Task: estimate the r2SCAN+rVV10 result for rhombohedral K₂Sn₂O₃ [R3̄m].
Answer: bulk elastic modulus 36 GPa

Task: estimate the r²SCAN result for BaTi₂Tc₃ [P4/nmm].
Answer: density 6.49 g/cm3, E_coh per atom 4.94 eV atom⁻¹ and density of states at the Fermi energy 1.219 per eV per atom

Task: estimate the r2SCAN+rVV10 result for CsBiO2 [R-3].
Answer: cell volume per atom 23.5 Å^3/atom

Task: estimate the HSE result for La7Ti8Sb8O45(BO3) [P3].
Answer: density 5.29 g/cm3 and energy relative to competing phases 39 meV/atom

Task: estimate the HSE result for double perovskite NaLa₂TaO₆.
Answer: ΔEf -3.19 eV atom⁻¹

Q: What does the study of doping limits (r2SCAN, against HSE06's band edges) give for Ba₂VN₃ [Cmce]?
A: The p-type Fermi level limit above Ev is 0.39 eV, the n-type Fermi-level limit below EC is -0.63 eV and the larger of the n-type and p-type doping limits is 0.39 eV.

Task: estimate the r²SCAN result for the (210) surface of PdPtGa [Pnma] (remark: on (210), nearest to Pt).
Answer: E_ads(dissociated CH₄, adjacent fragments, r2SCAN) 0.25 eV

Task: estimate the r²SCAN result for ThCoNiGa₂ [P4/nmm].
Answer: net magnetic moment μ 0.00 Bohr magnetons per atom

Task: estimate the r²SCAN result for Y₁₂O₁₂(CN₂)₄TeSe [P2/m].
Answer: density 4.72 g/cm3, energy relative to competing phases 25 meV/atom and E_coh per atom 6.76 eV atom⁻¹

Q: What does r²SCAN give for stannite Cu2ZnGeS4 [I-42m]?
A: The G-modulus is 37 GPa and the E is 97 GPa.

Task: estimate the r²SCAN result for ZrTiN₂ [P6₃/mmc].
Answer: density 6.38 g/cm3, energy relative to competing phases 103 meV/atom, E_coh per atom 6.83 eV atom⁻¹ and density of states at the Fermi energy 0.08 per eV per atom

Task: estimate the r²SCAN result for ScTiAl4 [F-43m].
Answer: calculated band gap 0.00 eV